Simulation summary

HSE06 gives an O vacancy near the interface of amorphous Al$_{2}$O$_{3}$ on bixbyite In$_{2}$O$_{3}$(001) (4.0 Å into the amorphous Al2O3 from interface 1, at a site bonded to 3 Al) (remark: one site in one model; includes a wider rearrangement of the stack; not converged with the cell's size; a lower structure may be missing; this method missed its lab check) a disproportionation energy U_eff for 2 D^q → D^(q+1) + D^(q−1), q = +1 of -1.18 eV.
r2SCAN predicts that carbon interstitial near the interface of nitrided SiO$_{2}$ on polar 4H-SiC surfaces (1.8 Å into the amorphous SiO2 from interface 1, the Si face, (0001), of 4H-SiC against nitrided SiO2, bonded to 1 C + 1 H at charge +2, bonded to 1 C + 2 Si at charge -2) (remark: one site in one model; the defect moves or rebonds away from this site; not converged with the cell's size; the same calculation in HSE06 missed its lab check) has a disproportionation energy U_eff for 2 D^q → D^(q+1) + D^(q−1), q = -1 of 0.05 eV.
HISS predicts that near-interfacial V_O in an amorphous ZrO$_{2}$/Al$_{2}$O$_{3}$ bilayer, both layers amorphous (5.2 Å into the amorphous Al2O3 from interface 1, at a site bonded to 3 Al) (remark: one site in one model; a nearby site is lower; a lower state of another sort isn't counted; a lower structure may be missing; the same calculation in HSE06 missed its lab check) has a disproportionation energy U_eff for 2 D^q → D^(q+1) + D^(q−1), q = +1 of -0.45 eV.
HISS predicts that an O vacancy near the interface of amorphous Al2O3 on SnO(001) (0.8 Å into the amorphous Al2O3 from interface 2, at a site bonded to 2 Al) (remark: one site in one model; includes a wider rearrangement of the stack; not converged with the cell's size; a lower structure may be missing; the same calculation in HSE06 missed its lab check) has a disproportionation energy U_eff for 2 D^q → D^(q+1) + D^(q−1), q = +1 of -0.64 eV.
HSE06+D3(BJ) gives a near-interface oxygen interstitial in a-HfO$_{2}$/ML-WS$_{2}$ (0.1 Å into the monolayer WS2 from interface 1, bonded to 1 S at charge 0, bonded to 1 H + 1 Hf at charge -2) (remark: one site in one model; the defect moves or rebonds away from this site; its depth differs with its charge; this method missed its lab check) a disproportionation energy U_eff for 2 D^q → D^(q+1) + D^(q−1), q = -1 of -1.94 eV.
r2SCAN predicts that H_i in the interfacial region of GeO$_{2}$ on Ge(110) (7.7 Å into the Ge from interface 1, bonded to 2 Ge at charge +1, bonded to 1 Ge at charge -1) (remark: one site in one model; its depth differs with its charge; the same calculation in HSE06 missed its lab check) has a disproportionation energy U_eff for 2 D^q → D^(q+1) + D^(q−1), q = 0 of -0.49 eV.
HISS gives near-interface Si_Hf in an a-HfO$_{2}$/a-In$_{3}$GaZn$_{2}$O$_{8}$ stack (2.5 Å into the amorphous HfO2 from interface 1, at a site bonded to 8 O) (remark: one site in one model; involves a charge at which the stack's own anions bond to each other; not converged with the cell's size; the same calculation in HSE06 missed its lab check) a disproportionation energy U_eff for 2 D^q → D^(q+1) + D^(q−1), q = +3 of -0.36 eV, a disproportionation energy U_eff for 2 D^q → D^(q+1) + D^(q−1), q = +2 of 1.47 eV and a disproportionation energy U_eff for 2 D^q → D^(q+1) + D^(q−1), q = +1 of -0.89 eV.
TASK gives a near-interface V_Ga for SiO$_{2}$ on polar-face GaN (3.9 Å into the GaN from interface 2, the N face, (000-1), of GaN against SiO2, at a site bonded to 4 N) (remark: one site in one model; the defect moves or rebonds away from this site; the same calculation in HSE06 missed its lab check) a disproportionation energy U_eff for 2 D^q → D^(q+1) + D^(q−1), q = 0 of 0.70 eV.
HISS predicts that V_N near the interface of coherently strained Al$_{0.5}$Ga$_{0.5}$N on GaN(0001) (6.0 Å into the Al0.5Ga0.5N from interface 1, the Ga face, (0001), of GaN against Al0.5Ga0.5N, at a site bonded to 2 Al + 2 Ga) (remark: one site in one model; the same calculation in HSE06 missed its lab check) has a disproportionation energy U_eff for 2 D^q → D^(q+1) + D^(q−1), q = +2 of -0.15 eV, a disproportionation energy U_eff for 2 D^q → D^(q+1) + D^(q−1), q = +1 of 2.82 eV and a disproportionation energy U_eff for 2 D^q → D^(q+1) + D^(q−1), q = 0 of 0.31 eV.
r2SCAN gives an H interstitial defect near the Al$_{2}$O$_{3}$–Al$_{0.25}$Ga$_{0.75}$N(0001) interface (4.6 Å into the amorphous Al2O3 from interface 2, the N face, (000-1), of Al0.25Ga0.75N against Al2O3, bonded to 1 O at charge +1, bonded to 1 Al at charge -1) (remark: one site in one model; its depth differs with its charge; the same calculation in HSE06 missed its lab check) a disproportionation energy U_eff for 2 D^q → D^(q+1) + D^(q−1), q = 0 of -3.18 eV.
r2SCAN gives near-interface Si_Hf in an a-HfO$_{2}$/a-SiO$_{2}$ stack (0.3 Å into the amorphous HfO2 from interface 2, at a site bonded to 7 O) (remark: one site in one model; involves a charge at which the stack's own anions bond to each other; not converged with the cell's size; the same calculation in HSE06 missed its lab check) a disproportionation energy U_eff for 2 D^q → D^(q+1) + D^(q−1), q = +1 of -0.57 eV.
r2SCAN predicts that V_As near the HfO$_{2}$/GaAs(001) interface (Ga-terminated GaAs) (7.6 Å into the GaAs from interface 1, the upper cation-terminated (001) face of GaAs against HfO2, at a site bonded to 4 Ga) (remark: one site in one model; the same calculation in HSE06 missed its lab check) has a disproportionation energy U_eff for 2 D^q → D^(q+1) + D^(q−1), q = +2 of -0.36 eV, a disproportionation energy U_eff for 2 D^q → D^(q+1) + D^(q−1), q = +1 of 1.02 eV and a disproportionation energy U_eff for 2 D^q → D^(q+1) + D^(q−1), q = 0 of -0.06 eV.
HISS predicts that V_As near the interface of coherently strained Al$_{0.25}$Ga$_{0.75}$As on GaAs(001) (2.1 Å into the Al0.25Ga0.75As from interface 1, at a site bonded to 1 Al + 3 Ga) (remark: one site in one model; the same calculation in HSE06 missed its lab check) has a disproportionation energy U_eff for 2 D^q → D^(q+1) + D^(q−1), q = +2 of -0.21 eV and a disproportionation energy U_eff for 2 D^q → D^(q+1) + D^(q−1), q = +1 of 0.95 eV.
TASK predicts that near-interface Zn_Hf in an a-HfO$_{2}$/a-InGaZn$_{4}$O$_{7}$ stack (1.0 Å into the amorphous HfO2 from interface 2, at a site bonded to 7 O) (remark: one site in one model; involves a charge at which the stack's own anions bond to each other; not converged with the cell's size; the same calculation in HSE06 missed its lab check) has a disproportionation energy U_eff for 2 D^q → D^(q+1) + D^(q−1), q = -1 of -0.46 eV.
r2SCAN gives interstitial O near the interface of amorphous HfO2 on amorphous In2O3 (2.9 Å into the amorphous In2O3 from interface 2, bonded to 1 Hf + 2 In at charge +1, bonded to 4 In at charge -2) (remark: one site in one model; the defect moves or rebonds away from this site; a charge may be bound only by the small cell; its depth differs with its charge; the same calculation in HSE06 missed its lab check) a disproportionation energy U_eff for 2 D^q → D^(q+1) + D^(q−1), q = 0 of 1.31 eV.
TASK predicts that near-interfacial O_i defect in an a-HfO$_{2}$/a-Al$_{2}$O$_{3}$ stack (1.8 Å into the amorphous HfO2 from interface 1, bonded to 2 Al + 1 O at charge +2, bonded to 4 Al at charge -2) (remark: one site in one model; the defect moves or rebonds away from this site; not converged with the cell's size; its depth differs with its charge; the same calculation in HSE06 missed its lab check) has a disproportionation energy U_eff for 2 D^q → D^(q+1) + D^(q−1), q = 0 of 0.45 eV and a disproportionation energy U_eff for 2 D^q → D^(q+1) + D^(q−1), q = -1 of 0.66 eV.
HISS gives Zn on Si's site near the interface of amorphous SiO2 on amorphous InGaZnO4 (model 2) (1.9 Å into the amorphous SiO2 from interface 2, at a site bonded to 4 O) (remark: one site in one model; includes a wider rearrangement of the stack; involves a charge at which the stack's own anions bond to each other; not converged with the cell's size; the same calculation in HSE06 missed its lab check) a disproportionation energy U_eff for 2 D^q → D^(q+1) + D^(q−1), q = -1 of -0.61 eV.
r2SCAN predicts that interstitial O near the SiO$_{2}$/Si$_{0.5}$Ge$_{0.5}$(001) interface, with the Si$_{0.5}$Ge$_{0.5}$ strained to Si (0.9 Å into the Si0.5Ge0.5 from interface 2, bonded to 1 Ge + 1 Si at charge 0, bonded to 2 Si at charge -2) (remark: one site in one model; its rebonding leaves an atom further out short of a bond; its depth differs with its charge; the same calculation in HSE06 missed its lab check) has a disproportionation energy U_eff for 2 D^q → D^(q+1) + D^(q−1), q = -1 of -0.61 eV.
HSE06 gives near-interfacial O_i defect in an a-HfO$_{2}$/a-InGa$_{3}$Zn$_{2}$O$_{8}$ stack (1.1 Å into the amorphous InGa3Zn2O8 from interface 1, bonded to 1 Hf + 1 O at charge +2, bonded to 1 Ga + 1 Hf + 1 In at charge -2) (remark: one site in one model; this method missed its lab check) a disproportionation energy U_eff for 2 D^q → D^(q+1) + D^(q−1), q = +1 of 0.06 eV.
r2SCAN predicts that the N dopant at the O site of amorphous In-Ga-O with cation ratio In:Ga = 1:5 (at an O site originally bonded to Ga at 1.84 Å, Ga at 1.85 Å, Ga at 2.14 Å) (remark: a learned potential made the glass; not checked against measurements, and a related check on crystals missed; a single hole may be bound too weakly; one site in one model) has a correlation energy U including structural relaxation of 0.67 eV.
TASK gives V_In near the Al$_{2}$O$_{3}$/In-terminated InP(001) interface (1.2 Å into the InP from interface 1, the upper cation-terminated (001) face of InP against Al2O3, at a site bonded to 2 O + 2 P) (remark: one site in one model; the defect moves or rebonds away from this site; includes a wider rearrangement of the stack; not converged with the cell's size; a charge may be bound only by the small cell; the same calculation in HSE06 missed its lab check) a disproportionation energy U_eff for 2 D^q → D^(q+1) + D^(q−1), q = +2 of -0.50 eV and a disproportionation energy U_eff for 2 D^q → D^(q+1) + D^(q−1), q = +1 of 1.25 eV.
HISS gives an O vacancy near the interface of orthorhombic Hf0.5Zr0.5O2(100) on amorphous Al2O3 (2.1 Å into the orthorhombic Hf0.5Zr0.5O2 from interface 1, at a site bonded to 2 Hf + 1 Zr) (remark: one site in one model; the same calculation in HSE06 missed its lab check) a disproportionation energy U_eff for 2 D^q → D^(q+1) + D^(q−1), q = +1 of 0.40 eV, a disproportionation energy U_eff for 2 D^q → D^(q+1) + D^(q−1), q = 0 of 1.16 eV and a disproportionation energy U_eff for 2 D^q → D^(q+1) + D^(q−1), q = -1 of -0.32 eV.
HISS gives V_As near the Al$_{2}$O$_{3}$/GaAs(001) interface (Ga-terminated GaAs) (1.7 Å into the GaAs from interface 1, the upper cation-terminated (001) face of GaAs against Al2O3, at a site bonded to 4 Ga) (remark: one site in one model; the defect moves or rebonds away from this site; includes a wider rearrangement of the stack; a lower state of another sort isn't counted; not converged with the cell's size; the same calculation in HSE06 missed its lab check) a disproportionation energy U_eff for 2 D^q → D^(q+1) + D^(q−1), q = +2 of 0.37 eV, a disproportionation energy U_eff for 2 D^q → D^(q+1) + D^(q−1), q = +1 of 1.16 eV and a disproportionation energy U_eff for 2 D^q → D^(q+1) + D^(q−1), q = 0 of 0.02 eV.
HSE06 gives a vacant N site near the interface of Si$_{3}$N$_{4}$ on both polar faces of GaN (0.8 Å into the GaN from interface 2, the N face, (000-1), of GaN against Si3N4, at a site bonded to 3 Ga + 1 Si) (remark: one site in one model; not converged with the cell's size; this method missed its lab check) a disproportionation energy U_eff for 2 D^q → D^(q+1) + D^(q−1), q = 0 of -0.74 eV, a disproportionation energy U_eff for 2 D^q → D^(q+1) + D^(q−1), q = -1 of 1.18 eV and a disproportionation energy U_eff for 2 D^q → D^(q+1) + D^(q−1), q = -2 of 0.19 eV.